DFT results

Formula  Case  Functional  Remark  Result
amorphous Ta2O5 surface with an OH density of 4.7 nm⁻²  reaction O-H* + HfCl4 → O-HfCl3* + HCl at a full inhibitor layer of acetylacetone (enol) (bound by Hacac + OH* → C5H7O2* + H2O; 3.1 per nm²), less one molecule per cell,, 1.27 nm² cell, gas at 10 Pa  transition-state theory on r²SCAN+rVV10  not checked against measurements; from a constrained structure, not a true saddle; one patch of a glass that a learned potential made; the slab has a lower form; with estimated vibrations  log10 of the net rate per site in s⁻¹ at 150 °C, ignoring competing reactions 2.6; log10 of the net rate per site in s⁻¹ at 250 °C, ignoring competing reactions 4.0; log10 of the net rate per site in s⁻¹ at 350 °C, ignoring competing reactions 4.1
Zn substituting for W in free-standing monolayer 2H-WS2  -  r²SCAN+rVV10  such values missed their lab check  transition level ε(1−/2−) measured from the VBM 2.22 eV; transition level ε(1−/2−) measured down from the CBM -0.24 eV; position of the -1/-2 defect transition level relative to E_vac -3.74 eV
amorphous InGaZnO4  O atom (neighbours In at 2.11 Å (which has 5 O), In at 2.12 Å (5 O), In at 2.13 Å (5 O); 2.81 Å from the defect) at an O vacancy (charge 0; the missing O was bonded to 1 In, 1 Ga and 1 Zn; nearest metals Ga at 1.7 Å, Zn at 1.8 Å, In at 2.4 Å, Zn at 3.2 Å and In at 3.4 Å), 1 eV broadening, energy scale calibrated to ZnO's measured peak  r²SCAN with half a core hole  such values missed their lab check; a learned potential made the glass  leading-edge position of the O K-edge XAS at σ_abs = 0.25 Mb 531.09 eV; O K-edge XAS centroid (528–548 eV) 538.30 eV; 1st peak energy in O K-XANES (of 3 peaks) 532.9 eV; O K-edge absorption peak energy (2nd of 3 peaks) 539.2 eV; energy position of peak 3 of 3 in the O K-edge absorption spectrum 543.9 eV
Ru  r2SCAN structure  r²SCAN + Boltzmann transport with a constant relaxation time  this method missed its lab check on Hall coefficients for a constant mean free path  initial slope dρ_H/dB of the ordinary Hall resistivity for B ∥ a at 295 K (negative if electron-like) 0.953 ×10⁻¹⁰ m³/C; weak-field ordinary Hall constant at 295 K for a c-axis field (positive if hole-like) 0.829 ×10⁻¹⁰ m³/C; orientationally averaged weak-field ordinary Hall coefficient at 295 K 0.912 ×10⁻¹⁰ m³/C